Computed values

Al4Ti2C5 in R-3m by PBEsol → density of states within about 0.4 eV of the Fermi energy 0.190 states/eV per atom
MoTaSi in Ima2, no. 46, (010) facet, 6.0 Å film by vdW-DF-cx → workfunction 3.80 eV
SrBa$_{2}$TeO$_{6}$ in R$\bar{3}$, no. 148, silver atom occupying a strontium lattice site (Ag$_{\mathrm{Sr}}$), 1 in 4 by PBEsol → total magnetization of the cell 1 Bohr magnetons, largest on-site spin moment 0.344 Bohr magnetons
NiRhP in P4/nmm, no. 129, (100) facet, 8.7 Å film by r²SCAN+rVV10 → density of states within about 0.2 eV of the Fermi energy 0.399 states/eV per atom
TaWO4 in Cm, sheet, 2 layers by HSE06+D3(BJ) → computed band gap 0.00 eV
Ti$_{2}$HfMgO$_{7}$ in C2, no. 5, neutral titanium self-interstitial (Ti$_{\mathrm{i}}$), 33-atom cell by MS-PBEl → total magnetization of the cell 2 Bohr magnetons, largest on-site spin moment 1.226 Bohr magnetons
SnTiS$_{4}$ in P$\bar{3}$m1, no. 164, neutral antisite titanium on the tin sublattice (Ti$_{\mathrm{Sn}}$), 36-atom cell, from the pure elements by PET-OMat-S+D3(BJ) (machine-learned potential) → formation energy -2.15 eV
BiSb3S3Te3, Sn substituting for Bi in a sheet, 1 in 4 by r²SCAN (remark: doubtful: this method may have relaxed the cell to another structure than the given one) → computed widest band gap in the vicinity of the Fermi level 0.689 eV, computed HOMO-LUMO energy gap ΔE$_{HL}$ 0.091 eV